Simulation summary

Within r²SCAN+rVV10, C28H28CoN2O6 (P-1) is found to have a number of 2p electrons per carbon atom in filled states of 2.6, an occupied C 2p band centre relative to the VBM of -6.25 eV, a number of 2p electrons per oxygen atom in filled states of 4.7 and an occupied O 2p band centre relative to the VBM of -5.14 eV. YRh₄Ga₂Al (No. 166) was studied in r²SCAN, where its number of 4p electrons per gallium atom in filled states equals 2.1, its occupied Ga 4p band center relative to the Fermi level equals -3.84 eV, its number of 3p electrons per aluminum atom in filled states equals 2.0 and its occupied Al 3p band center relative to the Fermi level equals -4.42 eV.